crystal	symmetry	system	functional	remark	result
rhombohedral HIrS₂	R3m	-	RPA@r2SCAN	-	enthalpy of formation -0.35 eV/atom
SnHgS2	P-3m1	-	hybrid DFT (HSE06)	doubtful: it relaxed to a cell whose proportions differ from the given one's by over 8%	volume per atom 28.9 Å³/atom
triclinic Ag₄S₃O₃	P1	under biaxial strain of -2% in the (100) plane	evGW0@r2SCAN	doubtful	theoretical direct band gap 0.686 eV
rhombohedral ScGaCO	R3̄m	-	MACE-MPA-0 (machine-learned potential)	-	G_VRH 82.94 GPa; VRH Young's modulus 215.1 GPa; elastic stiffness constant C11 324.8 GPa; elastic stiffness constant C12 126.7 GPa; elastic stiffness constant C13 110.9 GPa; elastic stiffness constant C33 252.5 GPa
SrMgSi4	P6/mmm	-	PET-MAD-S 1.6 (machine-learned potential)	-	volume per atom 19.5 Å³/atom
MgGa2	P6/mmm	-	DFT (r2SCAN)	-	crystal density 5.035 g cm⁻³; mean nearest-neighbor separation 2.751 Å; a-axis lattice constant 4.527 Å; cell parameter along the c axis 3.042 Å; average of the 3 shortest interatomic distances from the Ga site 2.614 Å
monoclinic PdSeO₄	C2/c	fixed PdSO₄ cell	DSH	-	theoretical band gap 5.26 eV
Au4Se4Br3Cl	P1	-	DFT (PBEsol)	-	enthalpy of formation -0.18 eV/atom
TaPt2	Cmcm	+1.5% shear strain between [001] and [100]	hybrid DFT (HSE06)	without LO-TO splitting	highest-frequency Γ mode without LO–TO splitting 185 cm⁻¹
hexagonal Y₂AgAuTe (yttrium silver gold telluride)	P6̄m2	-	hybrid DFT (HSE06)	-	enthalpy of formation -0.86 eV/atom
rhombohedral Na₂CaGeCl₆	R3	-	DFT (r2SCAN)	-	a-axis lattice constant 6.927 Å; cell parameter along the c axis 18.55 Å; crystal density 2.400 g cm⁻³; mean nearest-neighbor separation 2.702 Å; shortest Cl–neighbor distance in the first coordination shell 2.679 Å; distance from Cl to its farthest first-shell neighbor 2.872 Å
tetragonal Rb₂NbSeCl₅	I4mm	under 2 GPa pressure	DFT (r2SCAN)	-	relative volume change -9.540 %